SmGa2 (space group P6/mmm); r2SCAN; shear modulus μ 64 GPa; elastic modulus 151 GPa
Li2CaSiO4 (lithium calcium orthosilicate) (space group I-42m, tetragonal); r2SCAN; shear modulus μ 60 GPa; elastic modulus 151 GPa
Ag2BeSnTe4 (space group I-4); r2SCAN; shear modulus μ 18 GPa; elastic modulus 47 GPa
Ta2Mn3Ru (space group P63/mmc); r2SCAN; shear modulus μ 111 GPa; elastic modulus 275 GPa
In2 Se1 Sn1 (space group I-42d, tetragonal); r²SCAN+rVV10; shear modulus μ 17 GPa; elastic modulus 45 GPa
ordered FeGa0.2Al0.8 (space group P4/mmm, tetragonal), no spin; r2SCAN; shear modulus μ 115 GPa; elastic modulus 290 GPa
Tutton salt Rb2Zn(SO4)2·6H2O; r²SCAN+U+rVV10; shear modulus μ 11 GPa; elastic modulus 29 GPa
ordered ZnTe0.875S0.125 (space group P-42m, tetragonal); r²SCAN+rVV10; shear modulus μ 26 GPa; elastic modulus 67 GPa
Cu2Cd3P10 (space group R3m); r2SCAN; shear modulus μ 47 GPa; elastic modulus 115 GPa
As1 Si1 Ta1 (space group P4/nmm, tetragonal); r2SCAN; shear modulus μ 109 GPa; elastic modulus 269 GPa
Na4 P4 Si1 Sr2 (space group Cc, monoclinic); r2SCAN; shear modulus μ 23 GPa; elastic modulus 57 GPa
B6 Fe5 (space group Cmmm, orthorhombic); r2SCAN; shear modulus μ 163 GPa; elastic modulus 397 GPa
kotulskite (palladium monotelluride); r2SCAN; shear modulus μ 19 GPa; elastic modulus 54 GPa
B1 Ba1 F1 O3 Zn1 (space group P-6, hexagonal); r2SCAN; shear modulus μ 32 GPa; elastic modulus 86 GPa
D022 VPt3; r2SCAN; shear modulus μ 119 GPa; elastic modulus 309 GPa
antiperovskite Mn3ZnN (space group Pm-3m, cubic); r2SCAN; shear modulus μ 79 GPa; elastic modulus 197 GPa